Crystal  Space group  Theory  Density of electronic states g(E) within roughly 0.2 eV on either side of the Fermi level [states/eV per atom]  Average Fermi velocity [10⁵ m/s]
NbC  P63/mmc  r2SCAN meta-GGA  0.436  6.127